Computed values

## gas-phase dissociation Al(NEt2)2 → Al(NEt2) + NEt2
r2SCAN-D4//ωB97X-D3(BJ) results
remark: not checked against measurements
bond dissociation energy at 0 K: 2.02 eV